DFT results

Task: estimate the PBE0-D3(BJ) result for the gas-phase reaction Si(NCO)(OMe)3 → Si(OMe)3 + NCO (remark: not checked against measurements).
Answer: ΔH_diss(298 K) of the bond 523.3 kJ mol⁻¹ and ΔrS(298 K, 1 bar) 161 J/(mol K)

Q: What does CCSD(T)//ωB97X-D3(BJ) give for Cl atom loss from gaseous CrO2Cl to form CrO2 (remark: not checked against measurements; some of this molecule's thresholds have a large triples correction; spin-contaminated)?
A: The bond strength (BDE, 0 K) is 3.69 eV.

Q: What does DD-r2SCAN give for a complex of the hydrogen interstitial and the fluorine interstitial in monoclinic HfO2 (lowest-energy structure taken separately for each charge) (remark: the supercell may bias an open shell's anisotropy; not checked against measurements)?
A: The strain derivative of the defect formation energy, dE_f/dε, for biaxial tension in the (001) plane, q = +1, EF at the VBM is -45 meV/% and the strain derivative of the defect formation energy under uniaxial tension along [100], charge state +1, Fermi level at the VBM is 42 meV/%.

Q: What does HSE06 (relaxed in HSE06) give for N on O's site in amorphous In-Ga-Zn oxide (In:Ga:Zn = 2:3:1) (at an O site originally bonded to Ga at 1.81 Å, Ga at 1.87 Å, In at 2.25 Å, Fermi level at the conduction band minimum, against ½N2 and ½O2) (remark: a learned potential made the glass; not checked against measurements, and a related check on crystals missed; one site in one model)?
A: The defect formation energy E^f[X^q] for q = +1 is 5.67 eV, the defect formation energy E^f[X^q] for q = 0 is 4.71 eV and the defect formation energy E^f[X^q] for q = -1 is 3.28 eV.

Task: estimate the r2SCAN with HSE06 band edges result for the zinc interstitial in zinc blende CdS (using elemental reference phases for the atomic chemical potentials) (remark: a lower state may be missing; not checked against measurements).
Answer: E_form (EF at midgap) 0.00 eV and preferred defect charge q with the electron chemical potential at mid-gap 2 e

Task: estimate the r2SCAN with semicore states result for an O atom (bonded to 1 In and 2 Ga at 1.83 to 2.27 Å) in amorphous In-Ga oxide (In:Ga = 1:1) (defect-free, quenched sample 2) (remark: such values missed their lab check; a learned potential made the glass).
Answer: NQCC C_Q for ¹⁷O 4.19 MHz

Task: estimate the r2SCAN on r2SCAN+rVV10 geometries result for a surface O atom (bonded to H and Al, and to Al of the adsorbate; donating 2 H bonds to O; 0.2 Å above the adsorbate-free surface's top heavy atom) beside the adsorbed product of the step O-SiMe3* + AlMe3 → O-AlMe2* + SiMe4 (earlier: SiMe3(NMe2) binds at O-H and loses NMe2 as HNMe2) on hydroxylated α-Al2O3(0001), with 15.3 bridging OH per nm² (coverage 0.73 per nm²) (remark: the product may have lower forms).
Answer: O Bader charge (ground state) -1.56 e and final-state partial charge on O from Bader analysis, including the charge of the core hole -0.98 e

Task: estimate the B2GP-PLYP-D3(BJ)//ωB97X-D3(BJ) result for gaseous Rh(OH) (name: hydroxorhodium) (remark: the singlet is spin-contaminated, so the true gap is probably about twice this).
Answer: ΔE_elec(singlet − triplet) 0.30 eV

Q: What does HSE06 give for a phosphorus-for-oxygen substitution in tetragonal BaTiO3 (1b site, CN = 2 (Ti), d_avg = 2.05 Å) (remark: the perfect host is probably unstable at 0 K; a charge may not be stable; the host's gap is unsure; not checked against measurements)?
A: The (-1/+3) thermodynamic transition level above the valence band edge is 2.59 eV and the (-1/+3) thermodynamic transition level below the conduction band edge is 0.77 eV.

Task: estimate the r²SCAN result for Au on N's site in Mo2N (space group I41/amd).
Answer: QTAIM atomic charge q(Au) -1.11 e, μ(Au) 0.0 μ_B, Ω_rel 20.7 Å3, shortest gold-molybdenum distance 2.39 Å and shortest gold-nitrogen distance 2.86 Å

Task: estimate the rev-vdW-DF2 result for cyclo[C(C(CH)(CH3))CHCHC(CH3)CHCH]* → cyclo[C(C(CH)(CH3))CHCHC(CH2)CHCH]* + H* on Ru(10-11) (remark: not checked against measurements).
Answer: reaction energy E_rxn, non-interacting separate adsorbates -0.56 eV

Q: What does r2SCAN ΔSCF on r2SCAN+rVV10 geometries give for a surface Ti atom (bonded to 7 Si, and to O of the adsorbate; 0.1 Å above the adsorbate-free surface's top heavy atom; one of 2 alike) beside intact adsorbed RuO4 on pristine C54 TiSi2(001) (surface coverage 0.64 nm⁻²) (remark: its lab check passed, but had no case like this; the thin slab distorts; the surface is metastable, as it has a lower form; partly dissociated, with a bond stretched by over 18%; at best metastable, as a reacted form is lower; a bond of the surface opens)?
A: The binding energy offset of the titanium 2p3/2 photoemission peak from the substrate's own peak is 0.81 eV, the Ti 2p3/2 XPS shift due to initial-state effects, measured from the substrate's own peak is 0.93 eV and the final-state component of the Ti 2p3/2 CLS (referenced to the substrate line) is -0.12 eV.

Task: estimate the ωB97M-V//ωB97X-D3(BJ) result for the oxidative addition Rh(acac)(CO) (g) + CH3OH (g) → RhH(CH3O)(acac)(CO) (g) (acac: acetylacetonate).
Answer: Eckart κ(T) for the highest transition state at T = 100 °C 2, Eckart κ(T) for the highest transition state at T = 200 °C 1.5, Eckart κ(T) for the highest transition state at T = 300 °C 1.4 and Eckart κ(T) for the highest transition state at T = 400 °C 1.3

Task: estimate the PBEsol on rescaled r2SCAN geometries result for a free-standing [111] NW (diameter 1.64 nm) of Mo (space group Im-3m, no. 229) (37 atoms per unit cell).
Answer: N(EF) 0.782 states/(eV atom)

Task: estimate the r²SCAN result for Bi on Ge's site next to a vacancy of Ge in diamond-cubic Ge (space group Fd-3m) (net spin 2 μB at charge -1 and 1 μB at charge -2) (remark: the spin is unsure; depends on the cell's size; such barriers missed their lab check, and real ones can be far lower).
Answer: Marcus barrier for electron capture in charge state -1 0.30 eV and non-radiative hole-capture barrier by Marcus theory, starting from charge state -2 0.54 eV

Task: estimate the r2SCAN-D4//ωB97X-D3(BJ) result for the reaction PtCl4(g) + e⁻ → PtCl3(g) + Cl⁻(g) (remark: not checked against measurements).
Answer: thermodynamic threshold (T = 0 K) -1.32 eV

Task: estimate the ωB97M-V//ωB97X-D3(BJ) result for gaseous MnOBr2 (name: dibromooxomanganese) (remark: spin-contaminated).
Answer: weight of O-centered 2p orbitals in the relaxed anion's excess-electron orbital 33 %, weight of Mn-centered 3d orbitals in the relaxed anion's excess-electron orbital 33 %, weight of Br-centered 4p orbitals in the relaxed anion's excess-electron orbital 30 % and RMS radius of the excess-electron orbital in the relaxed anion 2.0 Å

Q: What does r2SCAN+rVV10 give for monoclinic (P21/c) HfO2 with Ce on 6.25% of the cation sites (clamped to the polar phase's (111) plane at -1% biaxial strain, in its own lowest orientation, one quasi-random Hf30Ce2O64 cell) (remark: not checked against measurements; the monoclinic phase is strongly distorted)?
A: The calculated electronic band gap (counting any defect levels) is 2.55 eV.

Q: What does transition-state theory on optB88-vdW//r2SCAN+rVV10 give for the reaction RuCp2 → Ru(C5H5)* + C5H5* (RuCp2 = bis(cyclopentadienyl)ruthenium) on a-TiO2 (4.1 OH/nm²) (cell footprint 1.46 nm², gas pressure set to 10 Pa) (remark: r2SCAN+rVV10 missed its lab check on sticking probabilities; a higher saddle may lie on the way; one patch of a glass that a learned potential made; the product can fall back, so it assumes a further step that takes 1 s; the product is barely a minimum; the saddle covers only part of the step; with estimated vibrations)?
A: The log10 of the net rate per site in s⁻¹ at 150 °C, ignoring competing reactions is -28.2, the log10 of the net rate per site in s⁻¹ at 250 °C, ignoring competing reactions is -24.9, the log10 of the net rate per site in s⁻¹ at 350 °C, ignoring competing reactions is -23.1 and the log10 of the net rate per site in s⁻¹ at 450 °C, ignoring competing reactions is -21.8.

Task: estimate the r2SCAN+rVV10 result for the band of the Ge-H stretch of GeH bonded to three Si (one mode per cell) at the reacting site before the step Cl* + H* → HCl(g) (at two bonded surface atoms (Si-Cl and Ge-H)) on Si(110) with adsorbed H covering the rest of the surface (simulation cell of 1.3 nm²).
Answer: harmonic vibrational frequency 2069 cm-1, 0→1 transition wavenumber (Morse oscillator estimate) 1989 cm-1 and harmonic band position after H → D exchange 1472 cm-1

Q: What does ωB97M-V/SMD//B3LYP-D4 give for the first transition state in the aqueous cleavage of the Si-Si bond of Si(OH)-Si under the dimer of a nine-atom cage cut from Si(100) and capped with H (a cluster model of silicon) by water (3 further explicit waters, in pure water, direct path with no adduct; at this point: Si-O forms, Si-Si breaks and H transfer)?
A: The Si-Si WBO (bond to leaving group) is 0.25, the IAO charge on the central Si atom is 0.98 e, the net atomic charge of the leaving Si from IAO population analysis is -0.28 e and the WBI of the forming Si–O bond is 0.62.

Task: estimate the r2SCAN on r2SCAN+rVV10 geometries result for an O atom (in C2H3O2; bonded to C, and to Al of the surface; one of 2 alike) of reacted acetic acid (split into C2H3O2 (on Al) and H (on N)) on bare AlN(10-10) (coverage 1.08 per nm²) (remark: other products may be lower).
Answer: O Bader charge (ground state) -1.34 e, final-state partial charge on O from Bader analysis, including the charge of the core hole -0.78 e, extra electrons in the adsorbate's Bader volumes with the core hole relative to the ground state (overestimate of charge transfer) 0.15 and spread of initial-state O 1s binding-energy shifts over like sites (maximum minus minimum) 0.05 eV

Q: What does HSE06-D3(BJ)//r2SCAN+rVV10 give for the etch step (*O)4Si + HF(g) + H2O(g) → (*O)3SiF + *OH + H2O(g) (HF breaking the Si-O back bond, with H2O as the proton's relay) on bare α-quartz SiO2(0001), closed by siloxane bridges (1.44 nm² cell) (remark: one edge is a state of the slab's back)?
A: The calculated band gap of the thin slab before the reaction step, including surface states is 7.71 eV, the highest occupied orbital energy of the initial slab on the absolute vacuum scale is -9.71 eV and the slab LUMO energy vs. vacuum before the reaction step is -2.00 eV.

Q: What does r²SCAN give for carbon on Si sites in the tetragonal WSi2(110) / Ti-terminated TiN(111) coincidence interface (one solute atom per 0.71 nm², with TiN strained 1.2% and 0.4% to fit a 4:9 surface-cell match at 0.2° rotation) (remark: this method missed its lab check; an idealized interface, with no sites tried inside the TiN; the conductor would break within itself first)?
A: The Δ(2γ_int) per solute atom in the Rice-Wang model, solute on the WSi2 fracture surface (negative = embrittling) is 0.29 eV and the change in ideal work of separation per unit area on solute segregation, solute remaining on the WSi2 surface is 0.07 J m-2.